A neutral O vacancy (4-fold site) in YbCrO3 (Pnma) (40-atom cell, from the pure elements) was studied in GGA-PBEsol, where its formation enthalpy equals 5.74 eV.
Ir2NiSi2 (C2/m, monoclinic) was studied in r2SCAN meta-GGA, where its θ_D^el equals 279.5 K.